Computed values

scalar-relativistic CCSD(T) gives the Na–Ga pair (neutral atoms, isolated) (lowest-energy state found, separate α and β spatial orbitals) (remark: unlike r2SCAN's) a number of excess majority-spin electrons at a distance of 2.6 Å of 0.00.
scalar-relativistic MP2 gives the Be–Ti pair (neutral atoms, isolated) (lowest-energy state found, separate α and β spatial orbitals) (remark: unlike r2SCAN's) a number of excess majority-spin electrons at a distance of 0.2 Å of 0.00, a number of excess majority-spin electrons at a distance of 0.25 Å of 0.00, a number of excess majority-spin electrons at a distance of 1.5 Å of 0.00, a number of excess majority-spin electrons at a distance of 1.6 Å of 0.00 and a number of excess majority-spin electrons at a distance of 1.8 Å of 0.00.
scalar-relativistic Hartree-Fock gives the Al–Cl pair (neutral atoms, isolated) (lowest-energy state found, separate α and β spatial orbitals) (remark: unlike r2SCAN's) a number of excess majority-spin electrons at a distance of 0.6 Å of 0.00.
scalar-relativistic r2SCAN predicts that an isolated pair of neutral He and Pb atoms (lowest electronic state found, spin-unrestricted) has a number of excess majority-spin electrons at a distance of 0.1 Å of 2, a number of excess majority-spin electrons at a distance of 0.125 Å of 2, a number of excess majority-spin electrons at a distance of 0.15 Å of 2, a number of excess majority-spin electrons at a distance of 0.2 Å of 2, a number of excess majority-spin electrons at a distance of 0.25 Å of 2 and a number of excess majority-spin electrons at a distance of 0.3 Å of 2.